{"compound": "α-cristobalite SiO2(101) with 4.9 Q3 silanols (single Si-OH) per nm²", "system": "reaction O-V(NMe2)3* + H2O + H2O → O-V(NMe2)2(OH)* + HNMe2 + H2O (co-reactant's ligand exchange; following O-H* + V(NMe2)4 → O-V(NMe2)3* + HNMe2; the grafted V is bonded to one O of the surface), 1.63 nm² slab cell", "method": "transition-state theory on r²SCAN+rVV10", "remark": "this method missed its lab check on barriers; the products lie above the transition state; the reference surface isn't in its lowest form; the reference surface relaxed to a lower form", "log₁₀ of the first-order rate constant for reaction from the adsorbed state, in s⁻¹, at 100 °C": 8.6, "log₁₀ of the first-order rate constant for reaction from the adsorbed state, in s⁻¹, at 200 °C": 8.8, "log₁₀ of the first-order rate constant for reaction from the adsorbed state, in s⁻¹, at 300 °C": 8.9, "log₁₀ of the first-order rate constant for reaction from the adsorbed state, in s⁻¹, at 400 °C": 8.9}